Computed values

amorphous GaZnO_x (Ga/Zn = 1/2), Zn atom (bonded to 4 O; 3.26 Å from the defect) at interstitial H (charge -1; as H on metal; nearest metals Zn at 1.6 Å, Zn at 1.7 Å, Zn at 2.3 Å, Zn at 2.5 Å and Ga at 2.9 Å) by LAK on r²SCAN geometries (remark: such values missed their lab check; a learned potential made the glass; usually not the lowest form at this charge) → quadrupole coupling C_Q of ⁶⁷Zn 19.7 MHz